Al(EtCp)(CH3) adsorbed on Al/Ni-terminated NiAl(110) was studied in rev-vdW-DF2, where its shortest Al–Ni bond length between adsorbate and surface equals 2.41 Å, its nearest-neighbor distance from adsorbate Al to surface Al equals 2.91 Å, its longest intra-adsorbate Al-C bond length equals 2.27 Å and its d_max(C-C) within the adsorbate equals 1.53 Å.